DFT results

Calculations on a single In adatom at an A step (with a square microfacet) of Pt(111) with DFT-PBEsol yield a distance to the nearest Pt atom (at the step's foot) of 2.73 Å, a Bader charge (at the step's foot) of 0.74 e and a magnitude of its Hirshfeld spin moment (at the step's foot) of 0.00 μB.
Calculations on a single W atom adsorbed on a pseudomorphic Pt bilayer on Ir(111) with r2SCAN+rVV10 (remark: the added element's arrangement is assumed) yield a distance to the nearest Pt atom (at the easiest hop's saddle) of 2.32 Å, a height above the clean surface's outermost atom (at the easiest hop's saddle) of 1.68 Å, a Bader charge (at the easiest hop's saddle) of 1.07 e and a magnitude of its Hirshfeld spin moment (at the easiest hop's saddle) of 0.65 μB.